Calculated properties

* CsCaP (P4/nmm): HSE06 theoretical minimum direct band gap 2.651 eV
* orthorhombic cesium silver chloride CsAg$_2$Cl$_3$ (Immm): PBEsol formation energy -1.0 eV/atom
* K4TeSe (P4/mmm), on the lattice of Rb4TeSe: HISS+SOC theoretical bandgap 2.6 eV
* monoclinic InAlSSe (Pm): r2SCAN+D3(BJ) mean atomic volume 26 A^3/atom
* hexagonal Hf$_2$GeN (P6$_3$/mmc): rev-vdW-DF2 formation energy -1.2 eV/atom
* orthorhombic Sr$_5$Se$_4$Te (Immm): r2SCAN hole effective mass (harmonic mean over directions) 0.498 m₀
* hexagonal indium aluminum selenide InAl$_3$Se$_4$ (P6$_3$mc): PET-MAD-S 1.6+D3(BJ) (machine-learned potential) formation energy -0.8 eV/atom
* AlGa4Sb2As3 (Cm): r2SCAN density ρ 5.120 g/cm3, average nearest-neighbor distance 2.493 Å, unit cell dimension a 13.74 Å, unit-cell edge length b 4.147 Å, lattice parameter c 10.14 Å, angle between the a and c axes of the conventional cell 119.6 deg
* YTiSi (P4/nmm): PET-OMat-S (machine-learned potential) (remark: without LO-TO splitting) maximum zone-center phonon frequency (no LO-TO splitting) 292 cm^-1
* 1T-tantalum(IV) sulfide: HSE06+D3(BJ) lowest optical-branch frequency at the BZ center (negative for an imaginary mode) 241.3 cm^-1
* rhombohedral strontium hexafluoroplumbate(IV) (SrPbF$_6$) (R$\bar{3}$): r2SCAN electron band mass 0.72 m₀
* rhombohedral silver indium bismuth chloride Ag$_2$InBiCl$_6$ (R3): r2SCAN lowest optical-branch frequency at the BZ center (negative for an imaginary mode) 38.74 cm^-1, mean high-frequency relative permittivity 4.161, directionally averaged long-wavelength refractive index 2.040, Δn (n$_e$ − n$_o$) -0.018